First-principles data

crystal & space group & functional & result \\
\hline
Mg$_6$Ir$_7$Al$_{16}$ & Fm$\bar{3}$m & r²SCAN & solar absorptance α$_s$ (flat surface) 41 %; LSPR quality factor −ε′/ε″ (λ = 633 nm) 0.19; R(633 nm) 51 %; visible light transmittance of a film 10 nm thick 32 %; difference in %R between polarizations (λ = 633 nm) 0 points; plasma frequency anisotropy ω$_p$,mid/ω$_p$,max along the principal axes 1 \\
Li$_5$Sn$_2$ & R$\bar{3}$m & r²SCAN & solar absorptance α$_s$ (flat surface) 54 %; LSPR quality factor −ε′/ε″ (λ = 555 nm) 0.00; R(555 nm) 37 %; visible light transmittance of a film 10 nm thick 34 %; difference in %R between polarizations (λ = 555 nm) 30 points; plasma frequency anisotropy ω$_p$,mid/ω$_p$,max along the principal axes 1 \\